{"compound": "Sc₂AlSi₂", "space_group": "P4/mbm", "system": "r2SCAN-optimized geometry", "method": "LAK", "product ρλ of resistivity and mean free path (constant mean free path, along a) [×10⁻¹⁶ Ω m²]": 23.0, "product ρλ of resistivity and mean free path (constant mean free path, along c) [×10⁻¹⁶ Ω m²]": 20.6, "product ρλ of resistivity and mean free path (constant mean free path, from the conductivity's mean over directions) [×10⁻¹⁶ Ω m²]": 22.1}
{"compound": "Heusler LiAg2In", "space_group": "Fm-3m", "system": "r2SCAN structure", "method": "r²SCAN with spin–orbit coupling", "product ρλ of resistivity and mean free path (constant mean free path) [×10⁻¹⁶ Ω m²]": 9.54}
{"compound": "YB₁₂", "space_group": "Fm3̄m", "system": "r2SCAN-optimized geometry", "method": "HSE", "product ρλ of resistivity and mean free path (constant mean free path) [×10⁻¹⁶ Ω m²]": 18.7}
{"compound": "LuCuSb2", "space_group": "P4/nmm", "system": "r2SCAN structure", "method": "r²SCAN with spin–orbit coupling", "product ρλ of resistivity and mean free path (constant mean free path, along a) [×10⁻¹⁶ Ω m²]": 15.5, "product ρλ of resistivity and mean free path (constant mean free path, along c) [×10⁻¹⁶ Ω m²]": 44.9, "product ρλ of resistivity and mean free path (constant mean free path, from the conductivity's mean over directions) [×10⁻¹⁶ Ω m²]": 19.9}
{"compound": "Ni₂CuSn", "space_group": "Fm3̄m", "system": "r2SCAN-optimized geometry", "method": "GGA-PBEsol", "remark": "the lattice has imaginary phonons at 295 K in one or more functionals", "product ρλ of resistivity and mean free path (constant mean free path) [×10⁻¹⁶ Ω m²]": 7.09}
{"compound": "C49 TiSi₂", "space_group": "Cmcm", "method": "TASK", "remark": "not checked against measurements", "product ρλ of resistivity and mean free path (constant mean free path, along a) [×10⁻¹⁶ Ω m²]": 19.0, "product ρλ of resistivity and mean free path (constant mean free path, along b) [×10⁻¹⁶ Ω m²]": 45.0, "product ρλ of resistivity and mean free path (constant mean free path, along c) [×10⁻¹⁶ Ω m²]": 17.7, "product ρλ of resistivity and mean free path (constant mean free path, averaged over directions) [×10⁻¹⁶ Ω m²]": 22.9}
{"compound": "IrSb", "space_group": "P6₃/mmc", "system": "r2SCAN-optimized geometry", "method": "LAK", "remark": "the lattice has imaginary phonons at 295 K in one or more functionals", "product ρλ of resistivity and mean free path (constant mean free path, along a) [×10⁻¹⁶ Ω m²]": 10.1, "product ρλ of resistivity and mean free path (constant mean free path, along c) [×10⁻¹⁶ Ω m²]": 10.0, "product ρλ of resistivity and mean free path (constant mean free path, from the conductivity's mean over directions) [×10⁻¹⁶ Ω m²]": 10.1}
{"compound": "La₂Au", "space_group": "Pnma", "system": "r²SCAN geometry, b < a < c setting", "method": "r²SCAN with spin–orbit coupling", "product ρλ of resistivity and mean free path (constant mean free path, along a) [×10⁻¹⁶ Ω m²]": 19.9, "product ρλ of resistivity and mean free path (constant mean free path, along b) [×10⁻¹⁶ Ω m²]": 16.5, "product ρλ of resistivity and mean free path (constant mean free path, along c) [×10⁻¹⁶ Ω m²]": 48.3, "product ρλ of resistivity and mean free path (constant mean free path, from the conductivity's mean over directions) [×10⁻¹⁶ Ω m²]": 22.8}
{"compound": "Cu3Au-type Pt₃In", "system": "r2SCAN-optimized geometry", "method": "r²SCAN", "product ρλ of resistivity and mean free path (constant mean free path) [×10⁻¹⁶ Ω m²]": 9.75}
{"compound": "Td-TaIrTe₄", "system": "structure optimized with r2SCAN, axes chosen so that c > b > a", "method": "LAK", "remark": "without dispersion, so weakly bound layers or chains may lie too far apart; its Fermi surface is small, so slight doping could change this greatly", "product ρλ of resistivity and mean free path (constant mean free path, along a) [×10⁻¹⁶ Ω m²]": 81.8, "product ρλ of resistivity and mean free path (constant mean free path, along b) [×10⁻¹⁶ Ω m²]": 2100, "product ρλ of resistivity and mean free path (constant mean free path, along c) [×10⁻¹⁶ Ω m²]": 1600, "product ρλ of resistivity and mean free path (constant mean free path, from the conductivity's mean over directions) [×10⁻¹⁶ Ω m²]": 225}
{"compound": "rock salt ZrC", "space_group": "Fm3̄m", "system": "r2SCAN-optimized geometry", "method": "GGA-PBEsol", "product ρλ of resistivity and mean free path (constant mean free path) [×10⁻¹⁶ Ω m²]": 30.8}
{"compound": "B2 ScRu", "space_group": "Pm3̄m", "system": "r2SCAN-optimized geometry", "method": "GGA-PBEsol", "product ρλ of resistivity and mean free path (constant mean free path) [×10⁻¹⁶ Ω m²]": 6.20}
{"compound": "HgCd₂", "space_group": "I4/mmm", "system": "r2SCAN-optimized geometry", "method": "HSE", "product ρλ of resistivity and mean free path (constant mean free path, along a) [×10⁻¹⁶ Ω m²]": 10.6, "product ρλ of resistivity and mean free path (constant mean free path, along c) [×10⁻¹⁶ Ω m²]": 11.1, "product ρλ of resistivity and mean free path (constant mean free path, from the conductivity's mean over directions) [×10⁻¹⁶ Ω m²]": 10.8}
{"compound": "Pd7Ga3", "space_group": "C2/m", "system": "r2SCAN structure, axes b < c < a", "method": "LAK", "product ρλ of resistivity and mean free path (constant mean free path, from the conductivity's mean over directions) [×10⁻¹⁶ Ω m²]": 18.4}
{"compound": "Y₅Ni₂Bi", "space_group": "I4/mcm", "system": "r2SCAN-optimized geometry", "method": "r²SCAN with spin–orbit coupling", "product ρλ of resistivity and mean free path (constant mean free path, along a) [×10⁻¹⁶ Ω m²]": 32.2, "product ρλ of resistivity and mean free path (constant mean free path, along c) [×10⁻¹⁶ Ω m²]": 30.7, "product ρλ of resistivity and mean free path (constant mean free path, from the conductivity's mean over directions) [×10⁻¹⁶ Ω m²]": 31.7}
{"compound": "CaRh₂Ge₂", "space_group": "I4/mmm", "method": "HSE", "remark": "not checked against measurements", "product ρλ of resistivity and mean free path (constant mean free path, along a) [×10⁻¹⁶ Ω m²]": 22.4, "product ρλ of resistivity and mean free path (constant mean free path, along c) [×10⁻¹⁶ Ω m²]": 13.9, "product ρλ of resistivity and mean free path (constant mean free path, averaged over directions) [×10⁻¹⁶ Ω m²]": 18.6}